Simulation summary

## NaBi<sub>2</sub>RhO<sub>6</sub> (space group No. 146)
r2SCAN meta-GGA results
electron effective mass: 1.30 m_e

## Cu<sub>4</sub>NiSi<sub>2</sub>S<sub>7</sub> (space group No. 1)
r2SCAN meta-GGA results
electron effective mass: 6.50 m_e

## LiPdPaTe<sub>3</sub> (space group No. 11)
r2SCAN+rVV10 results
electron effective mass: 10.00 m_e

## Na2SnGeP2 (space group P3m1)
r2SCAN+rVV10 results
electron effective mass: 0.31 m_e

## Tl<sub>3</sub>Bi<sub>2</sub>PuSe<sub>6</sub> (space group No. 12)
r2SCAN+rVV10 results
electron effective mass: 0.53 m_e

## C<sub>6</sub>H<sub>4</sub>CuN<sub>2</sub>O<sub>10</sub> (space group No. 15)
r2SCAN+rVV10 results
electron effective mass: 8.40 m_e

## AgAlBr<sub>3</sub>Cl (space group No. 1)
r2SCAN+rVV10 results
electron effective mass: 0.39 m_e

## Np2O2IBr (space group P4mm)
r2SCAN+rVV10 results
electron effective mass: 1.70 m_e

## Na<sub>3</sub>LaAc<sub>2</sub>S<sub>6</sub> (space group No. 12)
r2SCAN+rVV10 results
electron effective mass: 0.63 m_e

## SrHfO<sub>3</sub> (space group No. 63)
r2SCAN meta-GGA results
electron effective mass: 0.60 m_e

## C<sub>13</sub>H<sub>10</sub>Cl<sub>5</sub>NO (space group No. 2)
r2SCAN+rVV10 results
electron effective mass: 5.20 m_e

## ScGa2AlS6 (space group C2/c)
r2SCAN meta-GGA results
electron effective mass: 1.20 m_e

## CsK<sub>4</sub>CuAs<sub>2</sub> (space group No. 194)
r2SCAN+rVV10 results
electron effective mass: 0.26 m_e

## BiInO<sub>3</sub> (space group No. 161)
r2SCAN meta-GGA results
electron effective mass: 1.10 m_e

## USn<sub>2</sub>Cl<sub>8</sub> (space group No. 12)
r2SCAN+rVV10 results
electron effective mass: 5.30 m_e

## InCl2F (space group Immm)
r2SCAN+rVV10 results
electron effective mass: 0.43 m_e

## CaSn<sub>3</sub>(P<sub>2</sub>O<sub>7</sub>)<sub>2</sub> (space group No. 14)
r2SCAN meta-GGA results
electron effective mass: 2.70 m_e

## CdBr (space group No. 12)
r2SCAN+rVV10 results
electron effective mass: 0.55 m_e

## C<sub>28</sub>H<sub>38</sub>Br<sub>2</sub>Cu<sub>2</sub>N<sub>2</sub>P<sub>2</sub>PtS<sub>2</sub> (space group No. 2)
r2SCAN+rVV10 results
electron effective mass: 2.50 m_e

## Ba<sub>2</sub>CdB<sub>6</sub>O<sub>12</sub> (space group No. 148)
r2SCAN meta-GGA results
electron effective mass: 0.57 m_e

## RbEuCr<sub>2</sub>O<sub>8</sub> (space group No. 12)
r2SCAN meta-GGA results
electron effective mass: 22.00 m_e

## α-VO(TeO3) (space group P21/c)
r2SCAN+U results
electron effective mass: 3.20 m_e

## Hg<sub>2</sub>CdTe<sub>3</sub> (space group No. 9)
HSE06 with spin–orbit coupling results
electron effective mass: 0.03 m_e

## GeN2Br2 (space group C2/m)
r2SCAN+rVV10 results
electron effective mass: 0.46 m_e

## cubic LaOF (space group No. 216)
r2SCAN meta-GGA results
electron effective mass: 4.00 m_e

## CePuO<sub>4</sub> (space group No. 166)
r2SCAN meta-GGA results
electron effective mass: 4.80 m_e

## K<sub>3</sub>VO(CO<sub>3</sub>)(O<sub>2</sub>)<sub>2</sub> (space group No. 8)
r2SCAN meta-GGA results
electron effective mass: 15.00 m_e

## BiGaGeO<sub>5</sub> (space group No. 15)
r2SCAN meta-GGA results
electron effective mass: 0.94 m_e

## BaSb<sub>2</sub>F<sub>8</sub> (space group No. 12)
r2SCAN+rVV10 results
electron effective mass: 0.99 m_e

## C<sub>3</sub>H<sub>4</sub>BrN<sub>3</sub>O<sub>3</sub>Pb (space group No. 33)
r2SCAN+rVV10 results
electron effective mass: 8.30 m_e

## Sr<sub>3</sub>Al<sub>2</sub>O<sub>5</sub>Cl<sub>2</sub> (space group No. 19)
r2SCAN meta-GGA results
electron effective mass: 0.42 m_e

## C<sub>12</sub>H<sub>14</sub>Br<sub>2</sub>SiZr (space group No. 15)
r2SCAN+rVV10 results
electron effective mass: 8.50 m_e